compound, system, functional, remark, result
α-cristobalite SiO2(101) surface with 4.9 single silanol groups per nm², "loss peak (mostly the O-H stretch of weakly hydrogen-bonded OH bonded to Si; the higher in wavenumber of 2 such) in the infrared difference spectrum (after less before, reacting groups only, field normal to the surface, 20 cm-1 line width) of the step Hf-O-H* + ZrCl4 → Hf-O-ZrCl3* + HCl (earlier: HfCl4 binds at O-H and loses Cl as HCl, then H2O replaces the grafted group's Cl with OH, releasing HCl (three times)), 1.6 nm² cell", r²SCAN+rVV10, such values missed their lab check in r2SCAN+rVV10; the product may have lower forms, ω_harm 3745 cm-1
Cl-covered Si(001)-2×1, "band of the antisymmetric Si-Cl stretch of Cl bonded to Si (2 modes per cell) at the reacting site after the step SiCl2(g) + Cl* → SiCl3* (at a surface Ge atom next to Si), 2.4 nm² cell", r²SCAN+rVV10, the product may have lower forms, intensity-weighted band centre (harmonic) 588 cm-1
β-Si3N4(0001) with 6.0 NH2 and 6.0 NH per nm², "band of the symmetric C-H stretch of CH2 bonded to two C (mixed with the symmetric C-H stretch of CH3 bonded to C; one mode per cell) at the reacting site after the step N-H* + Si(nPr)Cl3 → N-Si(nPr)Cl2* + HCl, 1.5 nm² cell", r²SCAN+rVV10, such values missed their lab check in r2SCAN+rVV10; the product may have lower forms, ω_harm 3009 cm-1; anharmonic vibrational frequency in the Morse approximation 2878 cm-1; harmonic wavenumber after deuteration (H → D) 2192 cm-1